- ZrSi2 [Cmcm], (001) surface, 7.3 Å film: PBEsol surface energy 1.75 J/m²